DFT results

crystal & space group & method & elastic constant C$_{44}$ [GPa] & ν (Hill average) & longitudinal acoustic velocity (polycrystalline average) [km s⁻¹] & polycrystalline transverse sound velocity [km s⁻¹] & elastic Debye temperature θ$_D$ [K] \\
\hline
Ba$_2$SrI$_6$ & #189 & SevenNet-l3i5 (machine-learned potential) & 11.58 & 0.374 & 2.506 & 1.124 & 108.9 \\